Computed values

When the reaction Ru(tmm)(CO)3 → Ru(tmm)(CO)2* + CO* (Ru(tmm)(CO)3 = tricarbonyl(trimethylenemethane)ruthenium) at a full inhibitor layer of benzaldehyde (bound by benzaldehyde → C7H5O* + ½ H2; 2.5 per nm²), less one molecule per cell, on bare Ru(0001) slab (1.57 nm² cell) is calculated with rev-vdW-DF2//r2SCAN+rVV10 (remark: not checked against measurements; the inhibitors move aside, over an unknown barrier), the reaction energy (from the separated reactants to the adsorbed products) is -2.20 eV.

When gaseous MgCpBr (name: bromo(cyclopentadienyl)magnesium) is calculated with r2SCAN-D4//ωB97X-D3(BJ) (remark: not checked against measurements), the vertical ionization energy is 8.86 eV, the adiabatic ionization energy is 8.64 eV, the adiabatic electron affinity is 0.46 eV and the anion vertical detachment energy is 1.30 eV.

We ran DLPNO-CCSD(T)/CBS//B3LYP-D4 plus ωB97M-V/SMD solvation on the aqueous cleavage of the Si-Ge bond of SiH2(OH)-GeH3 (a cluster model of SiGe) by F⁻ (3 further explicit waters, etchant at 1 mol/L, associative path) (remark: this method missed its lab check; the change with temperature is unreliable; rough, as its top isn't a saddle; ωB97M-V's barriers for Ge and SiGe are far above those from measured etch rates) and found that its log10 of the Eyring rate per bond in s⁻¹ (80 °C, 1 mol/L of etchant) is 3.7.

We ran rev-vdW-DF2 on Ru in place of one Al atom 4.2 Å below the Al/Ni-terminated NiAl(110) surface (remark: this method missed its lab check on pure metals) and found that its substitution energy (Ru taken from solid Ru, Al returned to solid Al) is 2.05 eV.

We ran HISS on F_i defect in amorphous In-Ga oxide, cation ratio In:Ga = 1:5 (at a site where it rests at charge -1 as a fluoride ion, with F bonded to Ga at 1.98 Å, Ga at 2.04 Å, Fermi level at the conduction band minimum, against ½F2) (remark: a learned potential made the glass; not checked against measurements; one site in one model) and found that its formation energy (charge -1) is -3.73 eV.

When an O atom (bonded to 1 In and 2 Zn; 2.76 Å from the defect) at interstitial H (charge +1; as a hydroxyl; nearest metals Zn at 2.3 Å, Zn at 2.6 Å, Zn at 2.6 Å, In at 2.7 Å and In at 2.8 Å) in non-crystalline In–Ga–Zn oxide with [In]:[Ga]:[Zn] = 1:1:2 is calculated with HSE06 on r2SCAN geometries (remark: such values missed their lab check; a learned potential made the glass), the quadrupole coupling C_Q of ¹⁷O is 5.69 MHz.

We ran r2SCAN+rVV10 on Si2Cl6 adsorbed on α-cristobalite SiO2(101) with 2.4 OSiMe3 and 2.4 OH per nm² (coverage 0.61 per nm², intact) (remark: not checked against measurements; distant slab atoms move, so it may depend on the cell's size; one of several forms of this termination) and found that its adsorption energy (negative if bound) is -0.50 eV.

We ran rev-vdW-DF2 on NHNH on N-terminated ε-TaN(10-11) and found that its zero-point energy change on adsorption is 0.09 eV, its net Bader charge on the adsorbate is -1.01 e, its work function change on adsorption (one adsorbate per 1.12 nm²) is -0.49 eV and its highest harmonic wavenumber of the adsorbate is 3395 cm-1.

We ran HSE06 on r2SCAN geometries on a Zn atom (bonded to 4 O; 3.06 Å from the defect) at interstitial H (charge -1; as H on metal; nearest metals In at 1.8 Å, In at 2.1 Å, In at 2.7 Å, Zn at 3.1 Å and Zn at 3.4 Å) in amorphous indium zinc oxide with an atomic In:Zn ratio of 2:1 (remark: such values missed their lab check; a learned potential made the glass; usually not the lowest form at this charge) and found that its quadrupole coupling C_Q of ⁶⁷Zn is 20.7 MHz.

When vacant O site near the boundary between non-crystalline HfO2 and non-crystalline InGaZn4O7 (4.3 Å into the amorphous HfO2 from interface 2, at a site bonded to 4 Hf) is calculated with TASK (remark: one site in one model; shallow levels aren't counted; a lower structure may be missing), the stable charge across the gap of amorphous InGaZn4O7 is 2 e.

We ran PBEsol on HSE06 geometries on Li replacing In (Li_In) in bixbyite In2O3 [Ia-3] (charge -1, spin 1/2, on the In site with 6 O at a mean 2.19 Å, about C1 symmetry, nucleus: In with 6 O at 2.11 to 2.20 Å, 2.17 Å from the atom with the most spin) (remark: this charge is never the stable one) and found that its quadrupole coupling eQVzz/h of ¹¹⁵In is -131 MHz and its net spin on the atom (in its Voronoi cell) is -0.007 electrons.

When ion-pair production in the gas phase (e + NH2Cl → NH2⁺ + Cl⁻ + e) is calculated with B2GP-PLYP-D3(BJ)//ωB97X-D3(BJ) (remark: not checked against measurements), the thermochemical threshold energy at 0 K is 10.01 eV.

When an ordered monolayer of the carboxylic acid C13H26O2 (R-COOH → RCOO* + H*, R = dodecyl, H* on a surface anion) on bare (-111)-oriented monoclinic ZrO2 surface (4.51 molecules per nm², 2 per cell) is calculated with optB88-vdW on rev-vdW-DF2 geometries (remark: this kind of calculation missed its lab check; such changes were mostly too negative), the change in work function on coating (the step in the vacuum level, with no band bending) is -1.29 eV.

When a defect pair of the O vacancy and the O vacancy (V_O–V_O) in baddeleyite-type HfO2 (charge +1, spin 1/2, on the O site with 4 Hf at a mean 2.20 Å and the O site with 3 Hf at a mean 2.08 Å, about C1 symmetry, nucleus: Hf with 5 O at 2.02 to 2.16 Å, 4.06 Å from the atom with the most spin) is calculated with r2SCAN on HSE06 geometries (remark: hardly checked against measurements for such a metal; the orbital term is left out, and may be large; the isotropic part lacks core polarization), the isotropic ¹⁷⁷Hf hyperfine coupling a is 42.4 MHz and the axial ¹⁷⁷Hf hyperfine coupling b (A∥ = a + 2b) is 6.66 MHz.

We ran HSE06 on r2SCAN geometries on germanium (space group Fd-3m) substitutionally doped with carbon to 8.1×10²⁰ atoms/cm³ (1.85 atomic percent) (periodic array of neutral dopants, at the undoped r2SCAN lattice, no spin-orbit coupling, conduction band edge taken at L) (remark: not checked against measurements; the doped cell is a semimetal) and found that its shift on doping of the lowest level into which the conduction band edge splits is -0.207 eV, its spectral weight of the lowest level into which the conduction band edge splits is 77 %, its shift on doping of the second-lowest level into which the conduction band edge splits is 0.437 eV and its spectral weight of the second-lowest level into which the conduction band edge splits is 22 %.

We ran LC-ωPBE-D3(BJ)/SMD//B3LYP-D4 on the H3PO4-assisted Si(OH)3-NHSi(OH)3 + H2O reaction (aqueous Si–N cleavage, silicon nitride cluster model) (3 further explicit waters, etchant at 1 mol/L, associative path) (remark: this method missed its lab check; a structure keeps a stray imaginary mode) and found that its Gibbs energy of the second transition state relative to the separated reactants (Si-N breaks and H transfer, 25 °C) is 39.0 kJ/mol.